First-principles data

[the study of a defect (r2SCAN, against HSE06's band edges)] BeZnSi2As4 (space group I-4), In on Si's site: defect's formation energy in mid-gap, under the growth that favours it = 0.07 eV, defect's formation energy in mid-gap on its cheapest site, under the growth that favours it = 0.07 eV